DFT results

r2SCAN+rVV10 run on L10 TiRh, biaxially strained by -2% in the (001) plane (remark: doubtful) finished: ΔE vs. the undeformed cell = 9.506 meV/atom
r2SCAN+rVV10 run on N (nitrogen) in P6_3/mmc, pressurized to 1.5 GPa finished: median energy of optical excitations = 11.90 eV
r2SCAN run on Ca2CoNi3 in C2/m finished: incompressibility = 92 GPa
HSEsol run on VTiMoS6 in P3m1 finished: net magnetization = 0.1 μB/atom
r2SCAN+rVV10 run on GeAs2Te4 in R-3m, R-3m order with 20% unlike pairs finished: D_calc = 6.208 g/cm^3, mean nearest-neighbour (NN) spacing = 2.840 Å, lattice constant a = 4.080 Å, unit-cell edge length c = 81.59 Å; vs measured: GeAs2Te4 (trigonal, R-3m): density 6.26 g/cm³ (X-ray density)
Stillinger-Weber (force field) run on Hg4SSeTe2 in Ama2 finished: incompressibility = 49 GPa
r2SCAN+D3(BJ) run on RuN3O3Br in P6_3mc finished: ΔH_f = -0.2 eV atom⁻¹
MACE-MPA-0+D3(BJ) (machine-learned potential) run on GaAlN2 in P-3m1 finished: mean atomic volume = 10 Å³ per atom
HSE06 run on Cu2HgSnS2Te2 in Fmm2 (remark: doubtful) finished: theoretical minimum vertical band gap = 0.313 eV
r2SCAN+rVV10 run on CrPt12Zn3 in P4/mmm finished: theoretical bandgap = 0.0 eV
GAM run on CrP2Se6 in R3, biaxially strained by -3% in the (0001) plane finished: mean density of states in a window of roughly ±0.2 eV centred on E_F = 0.523 states/eV per atom, DOS spin polarization near E_F = 61.80 %, maximum local spin moment = 3.088 μ_B
PBEsol run on NaLuTe2 in P63/mmc finished: elastic constant C13 = 18.16 GPa, elastic constant C33 = 56.89 GPa, elastic constant C44 = 9.04 GPa, Hill-averaged Poisson ratio = 0.298, aggregate compressional wave velocity V_P = 2.949 km s⁻¹, transverse elastic wave velocity in the polycrystal = 1.581 km s⁻¹
HSE06 run on Ru2PdNiSiGe3 in P1, P1 order with 17% unlike pairs finished: mean density of states in a window of roughly ±0.4 eV centred on E_F = 0.215 states/eV per atom
PBEsol run on SnHg5Se3TeS2 in Cm finished: ⟨d⟩ from the Hg site to its 6 NNs = 2.873 Å
PBEsol run on Mn2PtNi6 in C2/m finished: mean density of states in a window of roughly ±0.2 eV centred on E_F = 1.445 states/eV per atom, DOS spin polarization near E_F = -11.02 %, maximum local spin moment = 3.080 μ_B
r2SCAN+D3(BJ) run on Hf2Zr2Se7Te in Cm, at 1.5 GPa finished: mean density of states in a window of roughly ±0.4 eV centred on E_F = 0.126 states/eV per atom
PBEsol run on La2NiGa10 in I4/mmm finished: mean density of states in a window of roughly ±0.4 eV centred on E_F = 0.274 states/eV per atom
BEEF-vdW run on TiMnAu6 in C2/m finished: mean density of states in a window of roughly ±0.2 eV centred on E_F = 0.567 states/eV per atom, DOS spin polarization near E_F = -9.28 %, maximum local spin moment = 4.155 μ_B
PBEsol run on chalcopyrite magnesium germanium arsenide, pressurized to 0.5 GPa finished: mean atomic volume = 24 Å³ per atom
PET-OMat-S (machine-learned potential) run on Hf8Zn in I4/mmm finished: softest optical mode frequency at q = 0 (negative if unstable) = 75.62 1/cm
r2SCAN+D3(BJ) run on PdNb2Se6 in C2/m finished: minimum distance from Se to its nearest neighbors = 2.448 Å, maximum distance from Se to its first-shell neighbors = 2.738 Å
PET-MAD-S 1.6 (machine-learned potential) run on Nb3PbC in Cmcm finished: incompressibility = 136 GPa
PET-MAD-S 1.6 (machine-learned potential) run on BeHgGe2P4 in Aem2 finished: mean atomic volume = 20 Å³ per atom
rev-vdW-DF2 run on Sr2CuO2Cl2 in I4/mmm finished: ΔH_f = -2.3 eV atom⁻¹
r2SCAN run on MgZr2Pt9 in P4/mmm, -1% biaxial strain in the (110) plane finished: mean atomic volume = 16 Å³ per atom
rev-vdW-DF2 run on skippenite (Bi2Se2Te) in R-3m, under biaxial strain of +4.5% in the (11-20) plane, other dimensions fixed finished: average electron effective mass = 0.13 m0
r2SCAN run on TiPt in R-3m finished: ΔH_f = -0.6 eV atom⁻¹
HSE06 run on BaSrCa2Zn4Ge4 in C2/m finished: mean density of states in a window of roughly ±0.4 eV centred on E_F = 0.129 states/eV per atom
MACE-MPA-0+D3(BJ) (machine-learned potential) run on Ga7AlSe5S3 in P3m1, pressurized to 1 GPa finished: mean atomic volume = 23 Å³ per atom
LAK run on Sc3Ga3WO12 in R3 (remark: doubtful: it includes the strain energy of another functional's geometry) finished: ΔH_f = -2.9 eV atom⁻¹
LDA run on YPd4Cu2Si in R-3m, under biaxial strain of +1.5% in the (0001) plane, other dimensions fixed finished: theoretical bandgap = 0.0 eV
r2SCAN run on ScCuHfSe4 in Imma (remark: doubtful: the gap is so narrow that the bands may be crossed or inverted) finished: theoretical bandgap = 0.0 eV